Computed values

Mn₄SnBi₃ (Pmm2, no. 25)
functional: DFT-r2SCAN
highest magnetic moment on any atom: 4.01 μ_B
magnetization: 0.93 T
abs((N_↑ − N_↓)/(N_↑ + N_↓)) at EF: 27 %
FM stabilisation energy against the most favourable competing order: 95 meV per magnetic atom

TlBiF6 (Amm2)
functional: DFT-r2SCAN
density ρ: 8.65 g/cm^3
E_hull (compound itself excluded from the hull): 35 meV per atom
cohesive energy Ec: 3.48 eV atom⁻¹

Rb₂AgRuCl₆ (C2/m, no. 12)
functional: r2SCAN+rVV10
cell volume per atom: 26 Å3/atom

Mn₄Fe₃S₈ (I-4m2, no. 119)
functional: r2SCAN+rVV10
cell volume per atom: 20 Å3/atom

CsCl-type CsF (Pm-3m)
functional: DFT-HSE06
calculated band gap Eg: 8.0 eV
lab value: CsF (Fm-3m): band gap = 10.0 eV

Pd₆Ga₂Ge (P-62m, no. 189)
functional: DFT-PBE
bulk modulus: 144 GPa

LuOCl (P4/nmm), compare: structure
functional: RPBE
V0 (RPBE): 22.63 Å3/atom
RPBE formation energy: -2.830 eV atom⁻¹
lab value: LuOCl (phase not stated): formation enthalpy = -227 kcal/mol (298 K)

Ti₇O₁₂ (P-6, no. 174)
functional: DFT-PBE
net magnetization: 0.0 Bohr magnetons per atom

U₃BiN (Pm-3m, no. 221)
functional: DFT-r2SCAN
remark: the magnetic order is undecided
net magnetization: 2.2 Bohr magnetons per atom

Ca₂CoFeO₆ (P-1, no. 2)
functional: DFT-HSE06
highest magnetic moment on any atom: 2.92 μ_B
magnetization: 0.78 T
FM stabilisation energy against the most favourable competing order: 29 meV per magnetic atom

CoPd₃ (I4/mmm, no. 139)
functional: DFT-r2SCAN
cell volume per atom: 14 Å3/atom

NaTlO₂ (R-3m, no. 166)
functional: DFT-r2SCAN
O₂ release energy: 3.22 eV per molecule
first-step weight loss due to O₂ release: 6.2 %

MoOsSi (Pnma)
functional: DFT-r2SCAN
shear modulus: 120 GPa
elastic modulus (E): 313 GPa

NbOCl₃ (P-42₁m, no. 113)
functional: r2SCAN+rVV10
density ρ: 3.14 g/cm^3
E_hull (compound itself excluded from the hull): -20 meV per atom
cohesive energy Ec: 4.69 eV atom⁻¹
lab value: NbOCl3 (P42/mnm): density = 3.05 g/cm³

NbAuGe (Pnma, no. 62)
functional: DFT-r2SCAN
formation energy per atom: -0.1 eV atom⁻¹

Li₂PbO₂ (Pmn2₁, no. 31)
functional: DFT-r2SCAN
density ρ: 6.01 g/cm^3
E_hull (compound itself excluded from the hull): 43 meV per atom
cohesive energy Ec: 3.98 eV atom⁻¹